1. sapphire (Al₂O₃), vacancy–Cl defect pair (VAl–ClO), charge -1, spin 1/2, about C1 symmetry, nucleus: Al with 6 O at 1.82 to 1.99 Å, 1.93 Å from the atom with the most spin: r2SCAN on HSE06 geometries (remark: the sign means little, as η is near 1) ²⁷Al quadrupolar coupling constant 2.96 MHz